{"formula": "Al5InAs6", "sg": "P-31m", "case": "-1% uniaxial strain along [1-100]", "xc": "SCAN", "calculated band gap [eV]": 0.0}
{"formula": "cubic ZrCoCuZn", "sg": "F-43m", "xc": "DFT (PBEsol)", "elastic constant C12 [GPa]": 139.2, "elastic constant C44 [GPa]": 49.21, "largest spin moment on one atom [μB]": 0.352, "Poisson's ratio (Hill average)": 0.394, "longitudinal speed of sound in a polycrystal [km/s]": 4.894, "transverse speed of sound in a polycrystal [km/s]": 2.046}